TiWAl4 (F-43m, no. 216) by EAM (force field) → V/N 16.5 A^3/atom